## Zr₃Ti₃CuSe₂ in P6̄2m, #189
vdW-DF2 results
formation energy per atom: -0.51 eV/atom

## In₂AlGaSe₄ in C2, #5
DFT-LDA results
formation energy per atom: -0.49 eV/atom

## VCr in Pm3̄m, #221
r2SCAN meta-GGA results
formation energy per atom: 0.05 eV/atom

## Sn₅S₃Se₂ in R3̄m, #166
r2SCAN meta-GGA results
formation energy per atom: -0.41 eV/atom

## MgPt₂Zn₃ in P6/mmm, #191
DFT-LDA results
formation energy per atom: -0.47 eV/atom

## ZrPt₃S₈ in P3̄m1, #164
rev-vdW-DF2 results
remark: doubtful: it includes the strain energy of another functional's geometry
formation energy per atom: -0.71 eV/atom

## GaB₃As₃Sb in P3m1, #156
DFT-LDA results
formation energy per atom: 0.16 eV/atom

## TiAuZn2 in P4/mmm
DFT (PBEsol) results
formation energy per atom: -0.25 eV/atom

## TlGaPAs in R3m, #160
PBEsol+D3(BJ) results
remark: doubtful: it includes the strain energy of another functional's geometry
formation energy per atom: 0.03 eV/atom

## CdNSe3 in R-3
rVV10 results
formation energy per atom: 0.24 eV/atom

## La6P4SeS in C2/m
HSE06 hybrid DFT results
formation energy per atom: -2.03 eV/atom

## Sr2MgS3 in P-3m1
PET-MAD-S 1.6 (machine-learned potential) results
formation energy per atom: -2.18 eV/atom

## PdMn7 in Fm-3m
DFT (PBEsol) results
formation energy per atom: 0.10 eV/atom

## MgSnO₃ in Imma, #74
MACE-MPA-0+D3(BJ) (machine-learned potential) results
formation energy per atom: -2.24 eV/atom

## NaTlTeSe4 in Cm
MACE-MPA-0 (machine-learned potential) results
formation energy per atom: -0.34 eV/atom

## ZnIn₂S₂TeSe in P1, #1
DFT (PBEsol) results
formation energy per atom: -0.53 eV/atom